r2SCAN+U gives BeMnO<sub>3</sub> (C2/m) a theoretical E<sub>g</sub> of 1.7 eV.

PBE0 gives lithium borofluoride (Cmcm) a theoretical E<sub>g</sub> of 11.6 eV.

HSE06 gives Ba2BiPaO6 (Fm-3m) a theoretical E<sub>g</sub> of 3.6 eV.

HSE06 gives CsKPt (Pnma) a theoretical E<sub>g</sub> of 2.1 eV.

DD-r2SCANH with spin-orbit coupling gives Li<sub>2</sub>LuScO<sub>4</sub> (P2/c) a theoretical E<sub>g</sub> of 7.2 eV.

HSE06 gives ScSiSe<sub>3</sub> (P-31m) a theoretical E<sub>g</sub> of 1.9 eV.

r2SCAN+rVV10 gives Fr<sub>2</sub>MgSnTe<sub>4</sub> (Fddd) a theoretical E<sub>g</sub> of 1.5 eV.

HSE06 gives TlCu2VS4 (P-42m) a theoretical E<sub>g</sub> of 2.0 eV.

HSE06 gives Rb3TaTe4 (I-43m) a theoretical E<sub>g</sub> of 2.0 eV.

r2SCAN+rVV10 gives AgAuSe<sub>2</sub> (C2/m) a theoretical E<sub>g</sub> of 0.0 eV.

rev-vdW-DF2 predicts that NaBi3O6 (C2/m) has a theoretical E<sub>g</sub> of 1.4 eV.

r2SCAN predicts that Pb<sub>3</sub>WO<sub>6</sub> (P2<sub>1</sub>/c) has a theoretical E<sub>g</sub> of 1.9 eV.

r2SCAN predicts that SrBeGe<sub>2</sub>S<sub>6</sub> (P1) has a theoretical E<sub>g</sub> of 2.9 eV.

HSE06 predicts that RhP<sub>3</sub>H<sub>6</sub> (R-3c) has a theoretical E<sub>g</sub> of 1.7 eV.

r2SCAN predicts that Ca<sub>2</sub>BN<sub>2</sub>I (C2/m) has a theoretical E<sub>g</sub> of 3.1 eV.

HSE06 gives Cs<sub>2</sub>PtH<sub>6</sub> (Fm-3m) a theoretical E<sub>g</sub> of 4.9 eV.